First-principles data

HSE12s run on wurtzite zinc telluride (P63mc) finished: conduction-band effective mass = 0.12 m₀; vs expt.: ZnTe (F-43m): electron mass 0.12 m_e (average weighted mass)
r2SCAN+D3(BJ) run on Li4H16PN3C4O12 (P1) finished: conduction-band effective mass = 0.74 m₀
HSE06+D3 run on Ba2SOCl2 (C2) finished: conduction-band effective mass = 0.96 m₀
r2SCAN meta-GGA run on BeSnPSb (Cc) finished: conduction-band effective mass = 0.30 m₀